crystal & symmetry & method & remark & mixing enthalpy with respect to Pm3̄m Cu₃As and Pm3̄m Au₃As [meV per atom] \\
\hline
Cu3Au3As2 & Fmmm & r²SCAN0 & doubtful: it includes the strain energy of another functional's geometry & -6.608 \\